First-principles data

* monoclinic ZrO2 (#14), N at an interstitial site, charge +2, spin 1/2, about C1 symmetry, nucleus: Zr with 7 O at 2.02 to 2.26 Å and 1 N at 2.61 Å, 2.61 Å from the atom with the most spin: PBEsol on HSE06 geometries (remark: the isotropic part lacks core polarization) axial hyperfine parameter b of ⁹¹Zr (defined by A∥ = a + 2b) -1.14 MHz